Mg7Sn (I4/mmm), Al substituting for Sn, 1 in 9 by DFT-LDA -> mean density of states in a window of roughly ±0.4 eV centred on E$_{F}$ 0.397 states/eV per atom
Mo3IrPt2 (P2/m), (100) surface, 9.7 Å film by v2-sregTM -> mean density of states in a window of roughly ±0.2 eV centred on E$_{F}$ 0.807 states/eV per atom
rhombohedral Ca$_{2}$RhAl$_{3}$ (R$\bar{3}$m), Sr dopant on a Ca site, substituted fraction x = 1/8 by BEEF-vdW -> mean density of states in a window of roughly ±0.4 eV centred on E$_{F}$ 0.517 states/eV per atom
tetragonal Cd$_{7}$S$_{5}$Se$_{2}$ (I$\bar{4}$m2), neutral Se self-interstitial, 28-site supercell, all Δμ = 0 relative to the elemental phases by r2SCAN meta-GGA -> energy of formation 1.7 eV